VRh3 [Pm-3m] by vdW-DF-C09 → formation energy -0.40 eV/atom
ZrRuSi [P-62m] by DFT-HSE06 (remark: doubtful: it includes the strain energy of another functional's geometry) → formation energy -1.09 eV/atom
Pd2SrO6 [P-31m] by DFT (LDA) → formation energy -1.12 eV/atom
AlPdMg2 [P4/mmm] by OFR2 → formation energy -0.37 eV/atom
KCaHgSb [P-43m] by DFT-HSE06 (remark: doubtful: it includes the strain energy of another functional's geometry) → formation energy -0.68 eV/atom
Al3Co6MoTi2 [P4/mmm] by MACE-MPA-0 (machine-learned potential) → formation energy -0.43 eV/atom
AlCoCuMn [F-43m] by r2SCAN+rVV10 → formation energy -0.29 eV/atom
Co2N (dicobalt nitride) [P42/mnm] by RPA@r2SCAN → formation energy 0.22 eV/atom
TlLi2Cl5 [I4mm] by DFT-HSE06 → formation energy -1.26 eV/atom
C10H12Cl2CuN4O2 [P-1] by GAM (remark: doubtful: it includes the strain energy of another functional's geometry) → formation energy -0.21 eV/atom
MnGa2S4 (manganese thiogallate) [P-3m1] by DFT-HSE06 (remark: not the ground state; doubtful: it includes the strain energy of another functional's geometry) → formation energy -0.90 eV/atom
AlSc3Se3S3 [R3] by MACE-MPA-0 (machine-learned potential) → formation energy -1.52 eV/atom